Q: What does PET-OMat-S+D3(BJ) (machine-learned potential) give for trigonal LaPtBr (P-3m1)?
A: The largest normal-mode wavenumber at the simulation cell's Brillouin-zone center is 176.3 cm-1.

Task: estimate the PET-OMat-S (machine-learned potential) result for orthorhombic WTa₅C₆ (C222).
Answer: cell volume per atom 13.9 Å³/atom